At the ωB97M-V//ωB97X-D3(BJ) level, gaseous Cu(acac)(OH2) (name: (acetylacetonato)(aqua)copper) (remark: not checked against measurements; the double hybrid and the other functionals disagree; a structure keeps a stray imaginary mode) shows an adiabatic ionization energy of 6.74 eV.
At the ωB97M-V//ωB97X-D3(BJ) level, gaseous Rh(NH2)(OAc)2 (name: bis(acetato)(amido)rhodium) (remark: not checked against measurements) shows an adiabatic ionization energy of 7.92 eV, a vertical electron affinity of 1.06 eV, an adiabatic electron affinity (the anion is rearranged) of 2.26 eV and an anion vertical detachment energy (the anion is rearranged) of 3.37 eV.
At the ωB97M-V//ωB97X-D3(BJ) level, gaseous Zr(SiH3)Cl2 (name: dichloro(silyl)zirconium) (remark: not checked against measurements) shows an adiabatic ionization energy (the cation is rearranged) of 7.07 eV.
According to CCSD(T)//ωB97X-D3(BJ), gaseous ZrCl3 (name: zirconium trichloride) (remark: not checked against measurements) has an adiabatic ionization energy of 7.88 eV and a vertical electron affinity of 1.37 eV.
At the r2SCAN-D4//ωB97X-D3(BJ) level, gaseous SeCl(NEtMe) (name: chloro(ethylmethylamido)selenium) (remark: not checked against measurements; the ion is at best metastable) shows an adiabatic ionization energy of 7.84 eV.
According to B2GP-PLYP-D3(BJ)//ωB97X-D3(BJ), gaseous SiI4 (name: silicon tetraiodide) (remark: not checked against measurements) has an adiabatic ionization energy (the cation is rearranged) of 9.05 eV, a vertical electron affinity of 0.88 eV, an adiabatic electron affinity of 1.72 eV and an anion vertical detachment energy of 2.61 eV.
According to B2GP-PLYP-D3(BJ)//ωB97X-D3(BJ), gaseous PFBr2 (name: dibromofluorophosphine) (remark: not checked against measurements) has an adiabatic ionization energy of 9.69 eV, an adiabatic electron affinity of 1.50 eV and an anion vertical detachment energy of 3.69 eV.
At the ωB97M-V//ωB97X-D3(BJ) level, gaseous Ti(SMe)3 (name: tris(methanethiolato)titanium) (remark: not checked against measurements) shows an adiabatic ionization energy of 7.13 eV.
At the CCSD(T)//ωB97X-D3(BJ) level, gaseous Sc(OMe) (name: methoxoscandium) (remark: not checked against measurements; spin-contaminated) shows an adiabatic ionization energy of 6.55 eV, a vertical electron affinity of 0.10 eV and an adiabatic electron affinity of 0.28 eV.
At the ωB97M-V//ωB97X-D3(BJ) level, gaseous IrI (name: iridium monoiodide) (remark: not checked against measurements; includes a large, rough spin-orbit shift; the ion may have a lower form) shows an adiabatic ionization energy of 8.65 eV.
According to CCSD(T)//ωB97X-D3(BJ), gaseous MoS (name: molybdenum monosulfide) (remark: not checked against measurements; spin-contaminated) has an adiabatic ionization energy of 7.26 eV.
At the PBE0-D3(BJ)//ωB97X-D3(BJ) level, gaseous TiFCl (name: chlorofluorotitanium) (remark: not checked against measurements; an electronic state is unsure) shows an adiabatic ionization energy of 7.95 eV.
At the B2GP-PLYP-D3(BJ)//ωB97X-D3(BJ) level, gaseous Se(SH) (name: (sulfanyl)selenium) (remark: not checked against measurements; a ground state's spin is unsure) shows an adiabatic ionization energy of 9.04 eV.
According to PBE0-D3(BJ)//ωB97X-D3(BJ), gaseous SbOF2 (name: difluorooxoantimony) (remark: not checked against measurements; a ground state's spin is unsure) has an adiabatic ionization energy of 11.11 eV.
According to ωB97M-V//ωB97X-D3(BJ), gaseous GeCl2(NMe2) (name: dichloro(dimethylamido)germanium) (remark: not checked against measurements) has an adiabatic ionization energy of 7.37 eV, a vertical electron affinity of 2.14 eV, an adiabatic electron affinity of 3.10 eV and an anion vertical detachment energy of 3.93 eV.
At the ωB97M-V//ωB97X-D3(BJ) level, gaseous Ru(O)H (name: hydridooxoruthenium) (remark: not checked against measurements; a ground state's spin is unsure) shows an adiabatic ionization energy of 9.02 eV, an adiabatic electron affinity of 1.38 eV and an anion vertical detachment energy of 1.40 eV.
According to ωB97M-V//ωB97X-D3(BJ), gaseous AlCl(dmae) (name: chloro(2-dimethylaminoethoxo)aluminium) (remark: not checked against measurements) has an adiabatic ionization energy of 5.45 eV.
At the PBE0-D3(BJ)//ωB97X-D3(BJ) level, gaseous ZnMe2 (name: dimethylzinc) (remark: not checked against measurements) shows an adiabatic ionization energy of 8.81 eV.
At the CCSD(T)//ωB97X-D3(BJ) level, gaseous BI2 (name: boron diiodide) shows an adiabatic ionization energy of 6.79 eV.
At the ωB97M-V//ωB97X-D3(BJ) level, gaseous GeCl(OiPr) (name: chloro(isopropoxo)germanium) (remark: not checked against measurements) shows an adiabatic ionization energy of 9.42 eV.
According to B2GP-PLYP-D3(BJ)//ωB97X-D3(BJ), gaseous GeHFCl2 (name: dichlorofluorogermane) (remark: not checked against measurements) has an adiabatic ionization energy of 11.41 eV, an adiabatic electron affinity of 1.22 eV and an anion vertical detachment energy of 3.20 eV.
According to ωB97M-V//ωB97X-D3(BJ), gaseous (CH3)2CNH (remark: not checked against measurements) has an adiabatic ionization energy of 9.02 eV.
At the ωB97M-V//ωB97X-D3(BJ) level, gaseous SiF2(hfac) (name: difluoro(hexafluoroacetylacetonato)silicon) (remark: not checked against measurements) shows an adiabatic ionization energy of 7.97 eV.
According to ωB97M-V//ωB97X-D3(BJ), gaseous GeBrI (name: bromoiodogermylene) (remark: not checked against measurements) has an adiabatic ionization energy of 9.26 eV and an adiabatic electron affinity of 1.77 eV.